DFT results

| Crystal | Space group | System | Theory | Result |
|---|---|---|---|---|
| TaI3Br2 | P63/mmc, hexagonal | scheme: MBD-FI, parts: molecules | PBE+MBD-FI | volume in PBE+MBD-FI 45.02 Å³ per atom; lattice energy in PBE+MBD-FI 64.2 kJ/mol |
| NbClF3 | C2/m, monoclinic | scheme: MBD-FI, parts: chains | PBE+MBD-FI | volume in PBE+MBD-FI 17.76 Å³ per atom; binding energy of chains in PBE+MBD-FI 108 meV/Å |